Formula, System, Theory, Remark, Result
"Si(100)-(2×1), with one NH2 and one H on each dimer, and every NH2 on the same side of the row", "I atom (no bond to the surface; accepting 2 H bonds from N) of reacted SiH2I2 (split into H2ISi (on N) and I (with no bond to the surface)), coverage 0.85 per nm²", PBEsol ΔSCF on r²SCAN+rVV10 geometries, "its lab check passed, but had no case like this; other products may be lower", binding energy Eb of the iodine 3d5/2 level with respect to the vacuum level of the surface without adsorbates (calibrated to one measured line) 622.51 eV
hydroxylated monoclinic ZrO2(-111) surface (4.5 bridging OH/nm²), "I atom (bonded to Zr of the surface; accepting 2 H bonds from O) of reacted HI (split into I (on Zr) and H (on O)), coverage 0.75 per nm²", r²SCAN ΔSCF on r²SCAN+rVV10 geometries, "its lab check passed, but had no case like this; other products may be lower", binding energy Eb of the iodine 3d5/2 level with respect to the vacuum level of the surface without adsorbates (calibrated to one measured line) 623.70 eV
bare Cu(111), "I atom (bonded to 3 Cu of the surface; one of 3 alike) of reacted InI3 (split into In (on Cu) and 3 × I (on Cu)), coverage 1.14 per nm²", RPBE ΔSCF on r²SCAN+rVV10 geometries, "its lab check passed, but had no case like this; other products may be lower", "I 3d5/2 binding energy (referenced to the Fermi level, calibrated to one measured line) 619.50 eV"
pristine W(110), "I atom (bonded to 3 W of the surface; one of 4 alike) of reacted SiI4 (split into Si (on W) and 4 × I (on W)), coverage 0.88 per nm²", PBEsol ΔSCF on r²SCAN+rVV10 geometries, "its lab check passed, but had no case like this; other products may be lower", "I 3d5/2 binding energy (referenced to the Fermi level, calibrated to one measured line) 620.17 eV"